Q: What does r²SCAN+rVV10 give for an M-phase (P21/c) Hf0.5Zr0.5O2 (-101) film with 3 layers of metal ions and vacuum on both sides (clean surfaces, Hf and Zr occupying alternate lattice planes) (remark: not checked against measurements; the film left that phase as it relaxed, and what it became depends on the search)?
A: The surface excess stress per side of the slab, parallel to the 5.21 Å cell axis (negative if compressive) is -2.65 N/m, the excess in-plane normal force per unit width per face perpendicular to the 5.21 Å cell edge (positive in tension) is 2.85 N/m and the absolute off-diagonal in-plane component of the excess stress tensor per face, with one axis along the 5.21 Å cell edge is 0.09 N/m.